First-principles data

With HSE06 + spin-orbit coupling, we obtain for electron transport in Zn2Pt3O8 (C2/m, no. 12) a Seebeck coefficient at 900 K (doping 1e+18 per cm³) of -752 μV/K, a Seebeck coefficient at 900 K (doping 1e+19 per cm³) of -554 μV/K, a Seebeck coefficient at 900 K (doping 1e+20 per cm³) of -356 μV/K and a Seebeck coefficient at 900 K (doping 1e+21 per cm³) of -164 μV/K.

With r2SCAN+U, we obtain for CrSnVO6 (P4_2nm, no. 102) (calculated at 300 K) a frequency below which heat is carried in 100 nm grains (50%) of 109 cm-1 and a frequency below which heat is carried in 100 nm grains (90%) of 290 cm-1.

With r2SCAN+U, we obtain for AgMnVO4 (Pnma, no. 62) a rms displacement along one axis at 298 K (Ag) of 0.123 Å, a rms displacement along one axis at 298 K (Mn) of 0.110 Å, a rms displacement along one axis at 298 K (V) of 0.078 Å and a rms displacement along one axis at 298 K (O) of 0.105 Å.

Calculations on p-type transport in CuAu-ordered In0.5Ga0.5P (P-4m2, no. 115) with HSE06 + spin-orbit coupling yield a highest power factor over relaxation time (with a coefficient of at least 100 microvolt per K, 300 K) of 9.5 ×10¹⁰ W/(m K² s) and a highest power factor over relaxation time (with a coefficient of at least 100 microvolt per K, 600 K) of 36 ×10¹⁰ W/(m K² s).

Calculations on α-In(IO3)3 (calculated at 300 K) with r2SCAN yield a frequency below which heat is carried (50%) of 28 cm-1 and a frequency below which heat is carried (90%) of 142 cm-1.

With r2SCAN+U and HSE06, we obtain for NaVO(PO4) (Pnma) a highest polar longitudinal frequency of 1179 cm-1.

With r2SCAN, we obtain for CaLaGa3OS6 (P2_1, no. 4) (remark: signs depend on the cell's orientation) a piezoelectric strain coefficient (d34) of -1.5 pC/N and a piezoelectric strain coefficient (d36) of 4.4 pC/N.

With r2SCAN+U, we obtain for BaCoNb2O8 (P-1, no. 2) (calculated at 600 K) a median free path (heat carriers) of 1.6 nm, a median speed (heat carriers) of 2.2 km/s and a median lifetime (heat carriers) of 0.81 ps.

With r2SCAN + spin-orbit coupling, we obtain for p-type transport in diamond-cubic Ge (remark: The undoped crystal's own electrons and holes change the coefficient by 10 μV/K or more up to 10¹⁹ per cm³ at 600 K and up to 10¹⁹ at 900 K, and the second set's often at heavier doping and lower temperature too. Those values, of which some even have their sign reversed, hang on the gap, and on giving electrons and holes the same relaxation time. r2SCAN usually makes a gap too narrow. HSE06 gives these bands a gap of 0.69 eV) a highest power factor over relaxation time (300 K) of 7.6 ×10¹⁰ W/(m K² s), a highest power factor over relaxation time (600 K) of 27 ×10¹⁰ W/(m K² s) and a highest power factor over relaxation time (900 K) of 53 ×10¹⁰ W/(m K² s).

With r2SCAN+rVV10, we obtain for 1T-TiTe2 (P-3m1, no. 164) (calculated at 300 K) (remark: metallic, and in good metals electrons carry most of the heat; the lattice part leaves out scattering by electrons, so may be too high) an electronic thermal conductivity by Wiedemann Franz at 300 K (r2SCAN) of 8.3 W/(m K), a lattice thermal conductivity of 8.4 W/(m K), an isotopically pure lattice thermal conductivity of 8.5 W/(m K), a lattice thermal conductivity in 100 nm grains of 5.5 W/(m K), a lattice thermal diffusivity of 5.8 mm²/s, an isochoric heat capacity of 1.45 MJ/(m³ K) and a heat capacity weighted anharmonic linewidth percent of frequency of 1.7.

Calculations on Fe11O12 (P-1) with r2SCAN+U yield a rms displacement along one axis at 298 K (Fe) of 0.073 Å and a rms displacement along one axis at 298 K (O) of 0.077 Å.

With HSE06, we obtain for Sr2Mn2OSe2F2 (I4/mmm) an electronic permittivity of 4.60, a refractive index of 2.14, a birefringence of 0.222, a reflectance below the gap of 0.132 and an electronic polarisability of 21.0 Å³ per formula unit.

With r2SCAN, we obtain for BaSrZn2O2Te2 (P3m1, no. 156) a highest phonon frequency of 584 cm-1, a highest longitudinal phonon frequency at gamma of 584 cm-1, a mean phonon frequency of 177 cm-1, a Debye temperature of the mean phonon frequency of 340 K, a widest phonon gap of 140 cm-1 and a zero point energy of 32.9 meV/atom.

Calculations on YCuS2 (P3m1, no. 156) with r2SCAN yield a mean phonon frequency (Y) of 150 cm-1, a mean phonon frequency (Cu) of 107 cm-1 and a mean phonon frequency (S) of 250 cm-1.

With r2SCAN and r2SCAN+rVV10, we obtain for Ag6TaVS8 (P-4m2, no. 115) a largest Pockels coefficient of 0.26 pm/V, a largest n3r of 2.95 pm/V and a largest n3r over the permittivity along the field of 0.55 pm/V.

With PBEsol + spin-orbit coupling, we obtain for ThIrSi3 (I4mm) a superconducting gap of 0.12 meV, a London penetration depth of 65 nm, a coherence length of 590 nm, a Sommerfeld coefficient with phonon enhancement of 6.5 mJ/(K² mol of formula units), a states of both spins at Fermi level of 0.38 per eV per atom and a plasma energy of 3.7 eV.

Calculations on CsGdZnTe3 (Cmcm) with r2SCAN+rVV10 yield an energy of formation of -1.30 eV per atom.

With r2SCAN, we obtain for TiMo4 (R-3m, no. 166) an electron phonon coupling lambda of 0.23, a three lowest branches share of lambda of 25 %, a superconducting temperature of 0.00 K, a superconducting temperature anisotropic of 0.00 K, a Sommerfeld coefficient with phonon enhancement of 6.5 mJ/(K² mol of formula units) and a states of both spins at Fermi level of 0.45 per eV per atom.

Calculations on La3VO5(OH)3 (P2_1/m, no. 11) with r2SCAN+U yield a vibrational free energy (50 K) of 105 meV/atom, a vibrational free energy (100 K) of 104 meV/atom, a vibrational free energy (200 K) of 94 meV/atom, a vibrational free energy (298 K) of 78 meV/atom, a vibrational free energy (600 K) of -7 meV/atom and a vibrational free energy (1000 K) of -172 meV/atom.

Calculations on Ag2PbO2 (C2/c) with r2SCAN yield an electron Frohlich coupling of 0.890, an electron polaron binding of 35 meV, an electron polaron mass of 0.64 m_e, a hole Frohlich coupling of 1.28, a hole polaron binding of 52 meV and a hole polaron mass of 1.5 m_e.

Calculations on CuBSeS (I2_12_12_1, no. 24) (calculated at 600 K) with r2SCAN yield a median free path (heat carriers) of 51 nm, a median speed (heat carriers) of 3.1 km/s and a median lifetime (heat carriers) of 14 ps.

Calculations on ordered Mg0.75Zn0.25O (Cm, no. 8) with r2SCAN yield a band gap's slope at 300 K (by thermal expansion) of -0.07 meV/K, a band gap's zero point shift (by thermal expansion) of -34 meV and a band gap's shift at 300 K (by thermal expansion) of -43 meV.

With r2SCAN + spin-orbit coupling, we obtain for p-type transport in ThGeO4 (I4_1/amd, no. 141) a Seebeck coefficient at 600 K (doping 1e+18 per cm³) of 797 μV/K, a Seebeck coefficient at 600 K (doping 1e+19 per cm³) of 599 μV/K, a Seebeck coefficient at 600 K (doping 1e+20 per cm³) of 400 μV/K and a Seebeck coefficient at 600 K (doping 1e+21 per cm³) of 202 μV/K.

With r2SCAN, we obtain for CeRhAs (Pnma, no. 62) a rms displacement along one axis at 298 K (Ce) of 0.091 Å, a rms displacement along one axis at 298 K (Rh) of 0.118 Å and a rms displacement along one axis at 298 K (As) of 0.103 Å.

Calculations on AlVO4 (P-1) (at 300 K) with r2SCAN yield a cubic forces at classical thermal displacements percent of harmonic of 13, a four phonon percent of heat carrying phonons scattering of 7 and a tunnelling percent of conductivity of 8.

Calculations on Na4TiO4 (P-1, no. 2) with r2SCAN yield a rms displacement along one axis at 0 K (Na) of 0.064 Å, a rms displacement along one axis at 0 K (Ti) of 0.040 Å and a rms displacement along one axis at 0 K (O) of 0.063 Å.

Calculations on TmMoO4Cl (C2/m, no. 12) with r2SCAN yield a mean phonon frequency (Tm) of 123 cm-1, a mean phonon frequency (Mo) of 306 cm-1, a mean phonon frequency (O) of 436 cm-1 and a mean phonon frequency (Cl) of 171 cm-1.

With r2SCAN+rVV10, we obtain for calcioaravaipaite (Ca2PbAlF9) a rms displacement at 298 K (Al, a) of 0.084 Å, a rms displacement at 298 K (Al, b) of 0.084 Å, a rms displacement at 298 K (Al, c) of 0.075 Å, a rms displacement at 298 K (F, a) of 0.111 Å, a rms displacement at 298 K (F, b) of 0.111 Å and a rms displacement at 298 K (F, c) of 0.110 Å.

With HSE06 + spin-orbit coupling, we obtain for p-type transport in Cs2Li2GeO4 (P-1, no. 2) (remark: The holes are so heavy that they may hop rather than move in bands, which the calculation assumes) a Seebeck coefficient at 600 K (doping 1e+18 per cm³) of 776 μV/K, a Seebeck coefficient at 600 K (doping 1e+19 per cm³) of 578 μV/K, a Seebeck coefficient at 600 K (doping 1e+20 per cm³) of 380 μV/K and a Seebeck coefficient at 600 K (doping 1e+21 per cm³) of 185 μV/K.

With r2SCAN, we obtain for beta-MoGe2 (I4/mmm, no. 139) a vibrational free energy (50 K) of 35 meV/atom, a vibrational free energy (100 K) of 33 meV/atom, a vibrational free energy (200 K) of 18 meV/atom, a vibrational free energy (298 K) of -7 meV/atom, a vibrational free energy (600 K) of -127 meV/atom and a vibrational free energy (1000 K) of -345 meV/atom.

Calculations on BaP3 (C2/m, no. 12) with r2SCAN+rVV10 yield a highest phonon frequency of 458 cm-1, a mean phonon frequency of 226 cm-1, a Debye temperature of the mean phonon frequency of 434 K, a widest phonon gap of 48 cm-1, a zero point energy of 42.0 meV/atom and an isochoric specific heat at 298 K of 0.383 J/(g K).

With r2SCAN, we obtain for Sr2Bi2O5 (Ima2, no. 46) a mean electronic permittivity of 4.85.